Simulation summary

At the WC level, Al2 As1 In2 Sb3 (Cmm2, No. 35) (remark: doubtful: it includes the strain energy of another functional's geometry) shows an E_mix (ref. In₄AsSb₃ and Al₄AsSb₃, both P4̄3m) of 8.535 meV atom⁻¹.